Calculated properties

We ran r2SCAN on LaInAl (space group P31m) and found that its a-axis lattice constant is 7.732 angstrom and its unit-cell edge length c is 4.569 angstrom. When Sr₃Cu₂In₄ (space group C2/m) is calculated with r2SCAN, the a-axis lattice constant is 11.66 angstrom, the lattice parameter b is 4.744 angstrom, the unit-cell edge length c is 9.469 angstrom, the calculated density is 5.752 g cm⁻³, the average nearest-neighbor distance is 2.933 angstrom and the lattice angle β of the conventional cell is 110.6 degrees.